Calculated properties

## monoclinic hafnium dioxide, (La_{Hf}–Nb_{Hf}) defect complex, charge +1, spin 1/2, about C1 symmetry, nucleus: Nb with 7 O at 1.87 to 2.27 Å, part of the defect, 4.62 Å from the atom with the most spin
HSE06 results
remark: transition-metal guests' couplings missed their lab check
principal ⁹³Nb hyperfine value (smallest in size): 0.03 MHz
principal ⁹³Nb hyperfine value (middle in size): -0.50 MHz
principal ⁹³Nb hyperfine value (largest in size): -0.67 MHz
core-polarization part of the isotropic ⁹³Nb hyperfine coupling: 0.00 MHz

## zinc-blende Si0.5Ge0.5 in #216, Nb_{Si} center, an ordered alloy, charge -1, spin 1, about Td symmetry, nucleus: Nb with 4 Ge at 2.53 Å, part of the defect and with the most spin
HSE06 results
remark: transition-metal guests' couplings missed their lab check; much of the isotropic part may be the PAW potential's error; the PAW potential put a test molecule's isotropic part far off; the orbital term is left out, and may be large
principal ⁹³Nb hyperfine value (smallest in size): -47.8 MHz
principal ⁹³Nb hyperfine value (middle in size): -47.8 MHz
principal ⁹³Nb hyperfine value (largest in size): -47.8 MHz
core-polarization part of the isotropic ⁹³Nb hyperfine coupling: -31.8 MHz